At the transition-state theory on rev-vdW-DF2//r2SCAN+rVV10 (no better than guessing on published processes) level, the initial uptake of MoCl5 after the inhibitor acetylacetone (enol) (100 Pa; a full layer wherever it stays) on bare Mo(110) versus amorphous Si₃N₄ with 4.3 NH₂ and 4.3 NH per nm² (precursor pressure of 10 Pa) (remark: this method missed its lab check on sticking probabilities; first steps on ideal surfaces, not a film's selectivity; one patch of a glass that a learned potential made; the limits are for a further step that takes 1 s or no time; the slab has a lower form; this approach missed its lab check on selectivity; uptake on Mo(110) is rough; uptake on Si3N4 may be too high) shows a lower limit of log10 of the uptake rate on Mo(110) over that on Si3N4 (250 °C) of -7.9, a lower limit of log10 of the uptake rate on Mo(110) over that on Si3N4 (400 °C) of -9.7, a lower limit of log10 of the uptake rate on Mo(110) over that on Si3N4 (550 °C) of -11.3, a upper limit of log10 of the uptake rate on Mo(110) over that on Si3N4 (250 °C) of 0.0, a upper limit of log10 of the uptake rate on Mo(110) over that on Si3N4 (400 °C) of -3.2 and a upper limit of log10 of the uptake rate on Mo(110) over that on Si3N4 (550 °C) of -2.5.